DFT results

Q: What does DFT (PBE) give for GeHfSiO6 (space group P2)?
A: The mean bond length at the Si site for 4-fold coordination is 1.632 Å and the mean bond length at the Hf site for 4-fold coordination is 1.948 Å.

Q: What does DFT-LDA give for Ga_Sn in ordered Sn0.5Si1.5GeC (space group No. 156) (1 out of 4) (remark: doubtful: it includes the strain energy of another functional's geometry)?
A: The energy of substitution is -1.06 eV.

Task: estimate the DFT (PBEsol) result for B4PN3 (space group No. 215).
Answer: ΔE_f -0.67 eV/atom

Task: estimate the PET-OMAD-S (machine-learned potential) result for Nb3V2N5 (space group Amm2).
Answer: ΔE_f -1.32 eV/atom

Task: estimate the DFT (PBEsol) result for Ag substituting for Au in AuInTe2 (space group R3m) (1 in 7).
Answer: lattice parameter a 4.548 Å, c-axis length 21.94 Å, average bond length at the dopant site (4 nearest neighbors) 2.725 Å and change in cell volume per atom 0.158 %

Task: estimate the DFT (PBE) result for the (10-10) surface of AuCu3Sn4 (space group No. 164) (3.7 Å thick layer).
Answer: ⟨d_NN⟩ 2.612 Å, vertical distance between the film's topmost and bottommost nuclei 2.127 Å and shortest interatomic distance 2.558 Å

Q: What does MACE-MPA-0+D3(BJ) (machine-learned potential) give for ordered In0.5Ga0.5S (space group No. 156)?
A: The C44 is 10.22 GPa and the Poisson's ratio (Hill) is 0.231.

Task: estimate the rev-vdW-DF2 result for a freestanding sheet of ordered W0.5Mo0.5O3 (space group No. 6) (layer number N = 1) (remark: doubtful: it includes the strain energy of another functional's geometry).
Answer: ΔE_f -2.11 eV/atom

Q: What does PET-MAD-S 1.6 (machine-learned potential) give for ordered K0.5Na0.5Au2 (space group No. 186)?
A: The bulk modulus K is 69 GPa.

Q: What does DFT (r2SCAN) give for YIn3O6 (space group Pc)?
A: The atomic volume is 12.7 A^3/atom.

Task: estimate the DFT (PBE) result for the (010) surface of Sb4Se3Te3 (space group C2/m) (6.2 Å film) (remark: doubtful: it includes the strain energy of another functional's geometry).
Answer: surface energy per unit area 0.38 J/m2

Q: What does DFT (PBE) give for neutral V_Nb (site 1 of 2) in ordered NbWS0.5Se3.5 (space group No. 156) (48-atom host supercell, chemical potentials taken from the elemental phases) (remark: doubtful: it includes the strain energy of another functional's geometry)?
A: The defect formation energy is 3.78 eV.

Q: What does DFT (PBE) give for the (10-10) surface of wurtzite CdS (space group No. 186) (7.2 Å thick layer)?
A: The calculated E_g is 1.67 eV.
As measured, bulk CdS (wurtzite, P63mc) has a band gap of 2.5 eV (bulk).

Task: estimate the PET-OMat-S+D3(BJ) (machine-learned potential) result for a freestanding sheet of CrSiTe3 (space group No. 148) (layer number N = 1).
Answer: cleavage energy E_cl 0.43 J/m2

Task: estimate the DFT-LDA result for the (11-20) surface of TiO (space group No. 187) (8.4 Å thick layer) (remark: doubtful: it includes the strain energy of another functional's geometry).
Answer: surface energy per unit area 2.84 J/m2

Q: What does DFT (r2SCAN) give for neutral V_N (site 1 of 2) in Li16Nb2N8O (space group No. 148) (27-atom host supercell, chemical potentials taken from the elemental phases) (remark: doubtful: it includes the strain energy of another functional's geometry)?
A: The defect formation energy is 4.72 eV.